Calculated properties

Crystal; Space group; System; Functional; Median mean free path of heat-carrying phonons [nm]; Median phonon group velocity (heat-carrying modes) [km s⁻¹]; Median τ of heat-carrying phonons [ps]
Sr6BiFe(BO3)6; R-3; at 300 K; r2SCAN+U; 15; 2.6; 4.8
Rb3FeS3; Cmce; at 300 K; r2SCAN+rVV10; 10; 1.7; 4.8